DFT results

1L-GeSe in the SnS-type phase, at +2% strain along the zigzag axis with the other axis held, in a form with the polar displacement turned along the zigzag axis, on the polar form's lattice / DFT-r2SCAN (remark: not checked against measurements) / relative energy (polar phase set to zero) 674.58 meV per 4-atom cell
1L-GeS in the SnS-type phase, at +4% strain along the zigzag axis with the other axis held, in a form with no polar shift, on the polar form's lattice / DFT (LDA) (remark: not checked against measurements) / relative energy (polar phase set to zero) 80.27 meV per 4-atom cell
1L-SnSe in the SnS-type phase, at +4% biaxial strain, in a form with the cell's two metals shifted opposite ways, on the polar form's lattice / DFT-PBEsol (remark: not checked against measurements) / relative energy (polar phase set to zero) 29.32 meV per 4-atom cell
SnS-type monolayer SnS, at +4% strain along the armchair axis with the other axis held, in a form with no polar shift, on the polar form's lattice / r2SCAN+rVV10 (remark: not checked against measurements) / relative energy (polar phase set to zero) 244.81 meV per 4-atom cell
1L-SnTe in the SnS-type phase, in a form with the polar displacement along the diagonal, on its own relaxed lattice / DFT-r2SCAN (remark: not checked against measurements) / relative energy (polar phase set to zero) 7.56 meV per 4-atom cell